Simulation summary

| Crystal | Functional | Remark | Result |
|---|---|---|---|
| ScAlN2(010) [Pmc21] [wurtzite (10-10)]/zirconia(001) [P42/nmc] interface | r2SCAN+rVV10 | - | work of separation per unit area 2.07 J/m^2; shortest nearest-neighbor distance across the interface 2.06 angstrom; interface dipole potential step ΔV -1.94 eV |
| SnS2 on HfNCl | HSE06 with r2SCAN's spin-orbit shift | - | calculated Eg(HfNCl) 3.373 eV; calculated Eg(SnS2) 2.457 eV |
| CuAu(101)–scandium nitride (001) interface | r2SCAN+rVV10 | this method failed its lab check | interface separation energy 1.56 J/m^2; adhesion energy Wad (capped at twice the metal's surface energy) 1.56 J/m^2; angle of contact 84 ° |
| crystalline NbAlN2 in contact with amorphous zirconia, with 7 O/nm² at the interface | r2SCAN | a learned potential made the glass | work function Φ of the detached electrode 5.960 eV |